Simulation summary

* tetragonal SrAg2Zn2 (#139): PET-MAD-S 1.6 (machine-learned potential) lowest optical-branch frequency at the BZ center (negative for an imaginary mode) 54.40 cm-1
* tetragonal TaVTi4Ga2 (#139), constrained to the TaVMn4Ga2 lattice: r2SCAN lowest optical-branch frequency at the BZ center (negative for an imaginary mode) -39.44 cm-1
* CoSn2 (I4/mcm), -1.5% uniaxial strain along [110]: HSE06 lowest optical-branch frequency at the BZ center (negative for an imaginary mode) 101.0 cm-1
* TiSi2-type TiGe2, biaxially strained by -0.5% in the (001) plane: PET-MAD-S 1.6 (machine-learned potential) lowest optical-branch frequency at the BZ center (negative for an imaginary mode) 78.75 cm-1
* trigonal Sc4Al2CN (#164): PET-MAD-S 1.6 (machine-learned potential) lowest optical-branch frequency at the BZ center (negative for an imaginary mode) 68.94 cm-1
* tetragonal ScRh2NiB (#123), biaxially strained by -3% in the (110) plane: PBEsol lowest optical-branch frequency at the BZ center (negative for an imaginary mode) 24.96 cm-1
* Al3N2P (I-4m2): HISS lowest optical-branch frequency at the BZ center (negative for an imaginary mode) 196.6 cm-1
* chalcopyrite CuBS2, biaxially strained by +0.75% in the (100) plane: PBEsol lowest optical-branch frequency at the BZ center (negative for an imaginary mode) 102.3 cm-1, average high-frequency dielectric constant 8.665, directionally averaged long-wavelength refractive index 2.944
* tetragonal Hf2TiC3 (#139): PBEsol lowest optical-branch frequency at the BZ center (negative for an imaginary mode) 136.8 cm-1, phonon-limited basal-plane resistivity at 300 K 20.27 μΩ cm, c-axis electron-phonon resistivity at 300 K 18.55 μΩ cm, λ 0.208, electronic MFP λ_e (T = 300 K) 17.57 nm
* hexagonal WCu2 (#191), constrained to the TiCu2 lattice: r2SCAN lowest optical-branch frequency at the BZ center (negative for an imaginary mode) 48.74 cm-1
* tetragonal Ti3Zn2Si (#123): PET-OMat-S (machine-learned potential) lowest optical-branch frequency at the BZ center (negative for an imaginary mode) 98.65 cm-1
* trigonal ordered Zr0.5Ti1.5NS (#156): SevenNet-0 (machine-learned potential) lowest optical-branch frequency at the BZ center (negative for an imaginary mode) 103.4 cm-1
* trigonal In3Ga2AlN6 (#156): PBEsol lowest optical-branch frequency at the BZ center (negative for an imaginary mode) 52.97 cm-1, average κ_L at 300 K 50.33 W/(m·K), lattice thermal conductivity perpendicular to the c axis at 300 K 63.07 W/(m·K), isotropic average of the lattice thermal conductivity tensor at 300 K in the absence of isotopic disorder 52.00 W/(m·K)
* orthorhombic YZn3Ru2 (#65), constrained to the YZn3Co2 lattice: PET-OMat-S (machine-learned potential) lowest optical-branch frequency at the BZ center (negative for an imaginary mode) 64.00 cm-1
* trigonal SbGa3P4 (#156): GFN1-xTB (tight binding) lowest optical-branch frequency at the BZ center (negative for an imaginary mode) -31.60 cm-1
* double perovskite Sr2AlTaO6 (#225), +2.4% axial strain along [001] at fixed cross-section: PET-OMat-S (machine-learned potential) lowest optical-branch frequency at the BZ center (negative for an imaginary mode) -30.14 cm-1